HSE06 predicts that the CuAgMg4 (100) surface [I422, tetragonal] (thickness t = 9.7 Å) has a computed band gap of 0.0 eV.
HSE06 gives AlIrTh [P-62m, hexagonal] a computed band gap of 0.0 eV.
optB88-vdW gives the (111) surface of lithium hexahydridoplatinate(IV) [Fm-3m, cubic] (thickness t = 11.4 Å) a computed band gap of 3.4 eV.
HSE12s predicts that PdLaSi [P6_3/mmc, hexagonal] has a computed band gap of 0.0 eV.
Measurements on GeTe2 (cubic) find an optical gap of 0.7 eV (film, annealed at 200 °C, crystallised, some Te-Te bonds, Tauc plot). rVV10 predicts that germanium ditelluride [P-3m1, trigonal] has a computed band gap of 0.0 eV.
r2SCAN+SOC gives Sn3As2S6 [P-3, trigonal] a computed band gap of 0.6 eV.
rVV10 gives a nanosheet of ZrHfS2Se2 [Pm, monoclinic] (1L) a computed band gap of 0.8 eV.
HSE06 gives Sn4AgAuCo2 [C2/m, monoclinic] a computed band gap of 0.0 eV.
HSE06 gives Au5Y4La [P4/mmm, tetragonal] a computed band gap of 0.0 eV.
HSE06 gives the IrNb8 (100) surface [I4/mmm, tetragonal] (thickness t = 4.8 Å) a computed band gap of 0.0 eV.
HSE06 predicts that Ni4K2TeSe3 [Amm2, orthorhombic] has a computed band gap of 0.0 eV.
HSE06+D3 predicts that a nanosheet of GaSe2 [P-1, triclinic] (1L) has a computed band gap of 1.6 eV.
r2SCAN predicts that the (010) surface of AuAg3 [C2/m] (4.3 Å film) has a computed band gap of 0.0 eV.
HSE06 gives the Ag2La4O (100) surface [I4/mmm, tetragonal] (thickness t = 12.4 Å) a computed band gap of 0.0 eV.
HSE06 gives a (001) film of Pd2Au4In3 (about 8 Å thick (on the ordered crystal's own axes), with Ga for the outermost In) a computed band gap of 0.0 eV.
HISS gives the (10-10) surface of Mg3RhAl3Si2 [P-62m] (11.6 Å film) a computed band gap of 0.0 eV.
PBEsol gives In2MgS2Te2 [C2, monoclinic] a computed band gap of 1.1 eV.
r2SCAN gives the (100) surface of BaAgBi [P4/nmm] (7.5 Å film) a computed band gap of 0.4 eV.
HSE06 gives a (0001) film of Co2Se3 (about 10 Å thick) (remark: doubtful: the cell's symmetry or starting geometry may have kept it from a lower structure) a computed band gap of 0.4 eV.
HSE06 predicts that AuZr [P4/mmm, tetragonal] has a computed band gap of 0.0 eV.
HSE06 gives Sn2PbCaS4 [Imma, orthorhombic] a computed band gap of 0.5 eV.
LDA predicts that InAu6Cu2 [Immm, orthorhombic] has a computed band gap of 0.0 eV.
HSE06 gives CuRhYLa [F-43m, cubic] a computed band gap of 0.0 eV.
HSE06 predicts that RuLaAsO [P4/nmm, tetragonal] has a computed band gap of 0.0 eV.